First-principles data

According to HSE06, an O atom (bonded to 2 Si at 1.64 Å with an angle of 142°; 2.1 Å from the defect's centre; at the Si/SiO2 interface at the channel's lower face) at a Si dangling bond (backed by two Si and one O) with added Cl (charge 0; 0.4 Å into the amorphous SiO2 from the Si/SiO2 interface at the channel's lower face) in a stack of La-doped HfO2/SiO2 dielectric stack on the (001) surface of silicon (remark: one small model of the interface) has an intrinsic-atomic-orbital (IAO) charge of O (ground state) of -0.89 e.
According to HSE06, an O atom (bonded to 1 Zn at 1.96 Å and 2 In at 2.09 to 2.11 Å; 1.5 Å from the defect's centre; 2.3 Å into the amorphous InGaZnO4 from the interface) at a Ga vacancy with added H (charge -2; 3.0 Å into the amorphous InGaZnO4 from the interface) in a stack of amorphous SiO2/amorphous InGaZnO4 heterostructure (remark: one small model of the interface; includes a wider rearrangement of the stack) has an intrinsic-atomic-orbital (IAO) charge of O (ground state) of -0.95 e.